At the r2SCAN level, CoFe [R-3m] shows a magnetic moment of 2.35 μB/atom. Experimentally, CoFe (ordered CsCl type, Pm-3m) has a saturation moment per atom of 2.5 μB (298 K, atomically ordered, approximate value). According to WC, PdRuSi [P-62m] (+2% biaxial strain in the (0001) plane) has a magnetic moment of 0.11 μB/atom. At the r2SCAN level, O$_{3}$TiV [R3c] (-2% biaxial strain in the (10-10) plane) shows a magnetic moment of 0.00 μB/atom. According to LDA, CoS2 [Pa-3] (spins ferromagnetic) has a magnetic moment of 0.00 μB/atom. Measurements on CoS2 (pyrite, Pa-3) find a saturation moment per atom of 0.293 μB. According to PBE, CoMnNi$_{6}$ [P4/mmm] (+4.5% biaxial strain in the (001) plane, other dimensions held) has a magnetic moment of 1.19 μB/atom. According to TPSS, FePd$_{3}$ [Pm-3m] (on the lattice of Ni3Fe) has a magnetic moment of 0.96 μB/atom. Measurements on unstrained FePd3 (phase not stated) find a saturation moment per atom of 1.09 μB (atomically ordered, extrapolated to 0 K and infinite field, magnetic induction). According to LDA, Re2S3Te [#156] (in the W2S3Te lattice) has a magnetic moment of 0.00 μB/atom. At the r²SCAN+rVV10 level, Mn2FeTe3 [R-3c] (at 8 GPa) shows a magnetic moment of 1.22 μB/atom.